Simulation summary

With r²SCAN, we obtain for a (010) slab of In2TeMoO8 in Cmmm, No. 65 (10.4 Å thick film) a CBM depth below vacuum of 5.35 eV. With DFT-LDA, we obtain for a (010) slab of Bi2Te2Se in P2_1/m, No. 11 (8.7 Å thick film) (remark: doubtful: the cells may differ in a second way, such as a distortion that only some of them made, so their differences needn't come from the stated change) a CBM depth below vacuum of 4.92 eV. Calculations on the (111) surface of Cs2PoI6 in Fm-3m (6.8 Å film) with DFT-LDA yield a CBM depth below vacuum of 4.33 eV. With GGA-PBEsol, we obtain for a (11-20) slab of PbSnTe2 in R-3m, No. 166 (9.0 Å thick film) a CBM depth below vacuum of 3.98 eV.